Q: What does AM05 give for tetragonal SrCuO2?
A: The mean Fermi velocity ⟨v_F⟩ is 6.453 10⁵ m/s.

Q: What does DFT (LDA) give for PbSnBi2 [P3m1] (remark: doubtful)?
A: The mean Fermi velocity ⟨v_F⟩ is 5.676 10⁵ m/s.

Task: estimate the DFT-PBEsol result for MnAu [R-3m, no. 166] (remark: not the ground state).
Answer: mean Fermi velocity ⟨v_F⟩ 5.156 10⁵ m/s and maximum site-projected spin moment 3.624 μ_B
As measured, MnAu (distorted CsCl type, P4/mmm) has an ordered moment of 3.5 μB (for Mn).

Task: estimate the vdW-DF-cx result for HgSb3 [I4/mmm, no. 139] (constrained to the HgBi3 lattice).
Answer: mean Fermi velocity ⟨v_F⟩ 9.498 10⁵ m/s